Calculated properties

isolated Mo adatom on W(110) with 0.25 ML of Mo substituted into the surface layer
functional: r²SCAN+rVV10
remark: this method missed its lab check on metal adatoms; the added element's arrangement is assumed
E$_{ads}$ (vs. isolated atom, negative = bound): -5.217 eV

isolated Mo adatom on Cu(111) under 3% biaxial tensile strain
functional: DFT-PBEsol
remark: the same calculation in r2SCAN+rVV10 missed its lab check on metal adatoms
E$_{ads}$ (vs. isolated atom, negative = bound): -2.845 eV

Ni adatom on Ta(110)
functional: r²SCAN+rVV10
remark: this method missed its lab check on metal adatoms
E$_{ads}$ (vs. isolated atom, negative = bound): -4.977 eV

isolated W adatom on Ru(0001) under 3% biaxial tensile strain
functional: RPBE
remark: the same calculation in r2SCAN+rVV10 missed its lab check on metal adatoms
E$_{ads}$ (vs. isolated atom, negative = bound): -6.532 eV

Mo self-adatom on Mo(110) with 25 at.% Ru in the outermost layer
functional: RPBE
remark: the same calculation in r2SCAN+rVV10 missed its lab check on metal adatoms; the added element's arrangement is assumed
E$_{ads}$ (vs. isolated atom, negative = bound): -4.800 eV